Simulation summary

- Mg7Bi [Fm-3m]: r2SCAN states at the Fermi level 0.37 per eV per atom
- Fe4Pt5Ga [P4/mmm]: r2SCAN states at the Fermi level 0.51 per eV per atom
- La2Ag5Zn12 [R-3m]: r2SCAN states at the Fermi level 0.36 per eV per atom
- CrCo4Ni [P4/mmm]: r2SCAN states at the Fermi level 0.90 per eV per atom
- BaCa2LaAu4 [R-3m]: r2SCAN states at the Fermi level 0.56 per eV per atom
- Au7Zn2Ga2 [C2/m]: r2SCAN states at the Fermi level 0.28 per eV per atom
- LaAgGa2 [Cmcm]: r2SCAN states at the Fermi level 0.45 per eV per atom
- Nb2V4Sn3C3 [C2/c]: r2SCAN states at the Fermi level 0.52 per eV per atom
- MnFeCoSb [F-43m]: r2SCAN states at the Fermi level 0.47 per eV per atom
- V6GaSn [Pm-3]: r2SCAN states at the Fermi level 0.83 per eV per atom
- La2Au6In [P-3m1]: r2SCAN states at the Fermi level 0.46 per eV per atom
- Pt5AuZn6 [Cmmm]: r2SCAN states at the Fermi level 0.19 per eV per atom
- La2IrZnIn [P21/m]: r2SCAN states at the Fermi level 0.56 per eV per atom
- CaYAgAu [F-43m]: r2SCAN states at the Fermi level 0.68 per eV per atom
- FePt3Cu [C2/c]: r2SCAN states at the Fermi level 0.62 per eV per atom
- In3Se [R-3m]: r2SCAN+rVV10 states at the Fermi level 0.35 per eV per atom
- GdRh3B2 [P6/mmm]: r2SCAN states at the Fermi level 0.50 per eV per atom
- Co9Si4B2 [I-42m]: r2SCAN states at the Fermi level 0.28 per eV per atom
- Y2PdPt5 [Pbam]: r2SCAN states at the Fermi level 0.61 per eV per atom
- CaCu2Sn [P63/mmc]: r2SCAN states at the Fermi level 0.35 per eV per atom
- Sc6Se5S [C2/m]: r2SCAN states at the Fermi level 0.12 per eV per atom
- SrV2As2 [I4/mmm]: r2SCAN states at the Fermi level 0.42 per eV per atom
- ScRhAu4 [C2/m]: r2SCAN states at the Fermi level 0.54 per eV per atom
- Ca2Ni3ZnP4 [P-4m2]: r2SCAN states at the Fermi level 0.31 per eV per atom
- V2WAl [P4/mmm]: r2SCAN states at the Fermi level 0.56 per eV per atom
- Ba5Zn2In [I4/mcm]: r2SCAN states at the Fermi level 0.58 per eV per atom
- Fe6CoRh5 [Immm]: r2SCAN states at the Fermi level 0.79 per eV per atom
- TiPd4Sn [C2/m]: r2SCAN states at the Fermi level 0.53 per eV per atom
- Pd8AsTe2 [C2/m]: r2SCAN states at the Fermi level 0.37 per eV per atom
- MgPdPtCu [Pmmm]: r2SCAN states at the Fermi level 0.36 per eV per atom
- TbAuIn [P-62m]: r2SCAN states at the Fermi level 0.34 per eV per atom
- HfVRh4Zn2 [P4/mmm]: r2SCAN states at the Fermi level 0.42 per eV per atom